{"compound": "rhombohedral perovskite LaCuO3", "system": "+2.4% [11-20] uniaxial strain", "method": "PBEsol+DMFT", "calculated energy band gap [eV]": 0.0}
{"compound": "ordered Ba0.5Ca0.5AgAs0.5P0.5", "space_group": "No. 12", "method": "r²SCAN+SOC", "remark": "doubtful: it includes the strain energy of another functional's geometry", "formation energy [eV/atom]": -0.9}
{"compound": "Sc2AuGa3", "space_group": "No. 156", "method": "SOGGA", "mean density of states in a window of roughly ±0.2 eV centred on EF [states/eV per atom]": 0.304}
{"compound": "ordered Zn0.75Hg0.25Se", "space_group": "No. 215", "method": "LDA", "alloy formation enthalpy from the F-43m parent compounds ZnSe and HgSe [meV per atom]": 15.44}
{"compound": "Ba2IrO4", "space_group": "No. 139", "system": "(110) biaxial strain, ε = -0.5%", "method": "PBEsol", "min. optical phonon freq. at Γ (imag. as negative) [cm^-1]": 94.63}
{"compound": "LaFBr2", "space_group": "No. 194", "system": "-1.5% [11-20] uniaxial strain", "method": "r²SCAN+D3(BJ)", "cell volume per atom [Å³ per atom]": 27}
{"compound": "CoNi2Al", "space_group": "No. 166", "method": "PBEsol+DMFT", "calculated energy band gap [eV]": 0.0}
{"compound": "In2Al3GaP4Sb2", "space_group": "No. 8", "method": "PET-OMat-S (machine-learned potential)", "longitudinal sound speed in the polycrystalline material [km s⁻¹]": 4.920, "transverse wave speed cT in a polycrystalline solid [km s⁻¹]": 2.746, "elastic Debye temperature θD [K]": 309.2}
{"compound": "NiAs-type MgSe", "space_group": "No. 194", "method": "PBEsol", "c33 [GPa]": 141.3, "c44 [GPa]": 29.90, "isotropic Poisson ratio (VRH)": 0.269, "longitudinal sound speed in the polycrystalline material [km s⁻¹]": 5.138, "transverse wave speed cT in a polycrystalline solid [km s⁻¹]": 2.887, "elastic Debye temperature θD [K]": 350.6}
{"compound": "SrAgO2", "space_group": "No. 123", "method": "r²SCAN-L", "calculated energy band gap [eV]": 0.0}
{"compound": "Na2CaGeCl6", "space_group": "No. 146", "system": "(0001) biaxial strain, ε∥ = -2.25%, ε⊥ = 0", "method": "PBEsol", "strain energy [meV per atom]": 5.396, "mean in-plane stress σ∥ (positive = tensile) [GPa]": -1.591}
{"compound": "Ca2MnNi2", "space_group": "No. 12", "method": "HSE06", "total magnetic moment per atom [μB per atom]": 0.0}
{"compound": "Rh2SnPb3", "space_group": "Pn-3m", "method": "r²SCAN-L", "cell volume per atom [Å³ per atom]": 24}
{"compound": "Y2LuAlO6", "space_group": "No. 148", "system": "(10-10) biaxial strain, ε = -1%", "method": "r2SCAN", "min. optical phonon freq. at Γ (imag. as negative) [cm^-1]": 138.2, "⟨ε∞⟩": 4.011, "orientationally averaged refractive index in the long-wavelength limit": 2.003}
{"compound": "V3Zn6Al2Ga", "space_group": "C2/m", "method": "SOGGA11", "cell volume per atom [Å³ per atom]": 15}
{"compound": "TaCoSi", "space_group": "No. 216", "method": "AM05", "isotropic Poisson ratio (VRH)": 0.263, "longitudinal sound speed in the polycrystalline material [km s⁻¹]": 6.062, "transverse wave speed cT in a polycrystalline solid [km s⁻¹]": 3.438, "elastic Debye temperature θD [K]": 467.9}
{"compound": "γ'-MoC", "space_group": "P63/mmc", "method": "LDA", "mean density of states in a window of roughly ±0.2 eV centred on EF [states/eV per atom]": 0.348}
{"compound": "Pt6AgSb", "space_group": "No. 225", "method": "r2SCAN", "remark": "without LO-TO splitting", "highest optical phonon frequency at Γ [cm^-1]": 194}
{"compound": "GeGa2O4", "space_group": "Ama2", "method": "PBEsol", "Hill shear modulus [GPa]": 22.61, "VRH Young's modulus [GPa]": 58.42, "isotropic Poisson ratio (VRH)": 0.292, "longitudinal sound speed in the polycrystalline material [km s⁻¹]": 4.134, "transverse wave speed cT in a polycrystalline solid [km s⁻¹]": 2.242}
{"compound": "Cs2AgAuTe2", "space_group": "No. 187", "system": "+1% [0001] uniaxial strain", "method": "BEEF-vdW", "calculated energy band gap [eV]": 0.0}
{"compound": "RbPSSe2", "space_group": "No. 71", "method": "PBEsol", "remark": "doubtful", "directionally averaged hole effective mass (harmonic mean) [m_e]": 0.676}
{"compound": "CsCl-type RhIn", "system": "(001) biaxial strain, ε = -3%", "method": "BEEF-vdW", "min. optical phonon freq. at Γ (imag. as negative) [cm^-1]": 158.5}
{"compound": "CaIrSn3", "space_group": "I4mm", "method": "r2SCAN", "mean density of states in a window of roughly ±0.2 eV centred on EF [states/eV per atom]": 0.360, "Drude plasma energy ħω_p averaged over directions [eV]": 3.769, "basal-plane Drude plasma energy ħω_p [eV]": 3.335, "c-axis Drude plasma frequency [eV]": 4.515, "ρ0λ averaged over transport directions [10⁻¹⁶ Ω m²]": 22.88, "in-plane ρλ product [10⁻¹⁶ Ω m²]": 28.62}
{"compound": "Ir2PdGa3", "space_group": "No. 123", "system": "[100]–[001] shear strain: +1.5%", "method": "optB88-vdW", "mean density of states in a window of roughly ±0.2 eV centred on EF [states/eV per atom]": 0.273, "strain energy [meV per atom]": 0.273, "tangential stress [GPa]": 0.439}